Calculated properties

compound, system, theory, remark, C_Q(¹⁷O) [MHz], electric-field-gradient (EFG) asymmetry η
low-density amorphous InGaZnO₄ (5.24 g/cm³), "O atom (neighbours Zn at 1.93 Å (which has 3 O), Zn at 1.94 Å (4 O), Zn at 2.01 Å (4 O), In at 2.26 Å (6 O); 3.41 Å from the defect) at an O vacancy holding one H (charge -1; as H on metal; the missing O was bonded to 2 Ga and 1 Zn; nearest metals Ga at 1.8 Å, Ga at 1.9 Å, Zn at 2.4 Å, Zn at 3.1 Å and Zn at 3.3 Å)", LAK on r2SCAN geometries, "such values missed their lab check; a learned potential made the glass; metals trap two of the electrons, and in HSE06 such forms are almost never as stable as charge +1", 1.64, 0.54